Calculated properties

spinel cobalt manganite by r2SCAN+U, with HSE06's ε∞ => static εr 11.7
Mn1 O3 Zr1 (R3c) by r2SCAN, with HSE06's ε∞ => static εr 24.2
barium hexatitanate (BaTi₆O₁₃) (P-1) by r2SCANh => static εr 43.5
Ni4CoO8 (C2/m) by HSE06 => static εr 11.1
B2 Fe2 K2 O7 (P321) by r2SCAN+U, with HSE06's ε∞ => static εr 7.8
Ba3Hf2O7 (I4/mmm) by r2SCAN => static εr 30.0
Ga1 Lu1 O3 (P6₃cm) by HSE06 => static εr 12.0
AlTa2O6 (Cmmm) by r2SCAN => static εr 31.9
Cd1 Mg2 S3 (Cmc2₁) by r2SCAN+rVV10 => static εr 7.0
TlAlTe2 (I4/mcm) by r2SCAN+rVV10 => static εr 28.4
Fe1 Mg1 Mo3 O14 V1 (P1) by r2SCAN+U, with HSE06's ε∞ => static εr 10.2
Bi2 O11 Te4 (C2/c) by HSE06 => static εr 29.5